{"formula": "RuAg", "sg": "P-6m2", "xc": "PBEsol", "remark": "doubtful", "magnetization M [μB per atom]": 0.20}
{"formula": "Hf3VS8", "sg": "P2/m", "xc": "LDA", "magnetization M [μB per atom]": 0.08}
{"formula": "rock-salt erbium monoarsenide", "xc": "WC", "magnetization M [μB per atom]": 1.37}
{"formula": "Sr2NiIn2O6", "sg": "Cmce", "xc": "PBE+U", "magnetization M [μB per atom]": 0.15}
{"formula": "CoCu", "sg": "R-3m", "xc": "PBE", "magnetization M [μB per atom]": 0.79}
{"formula": "caesium chromium tribromide", "sg": "C2/m", "xc": "PBEsol", "magnetization M [μB per atom]": 0.80}
{"formula": "Mn2NCl", "sg": "R-3m", "xc": "HSEsol", "remark": "not the ground state", "magnetization M [μB per atom]": 2.29}
{"formula": "Co2InNi", "sg": "Cmmm", "xc": "PW91", "magnetization M [μB per atom]": 0.69}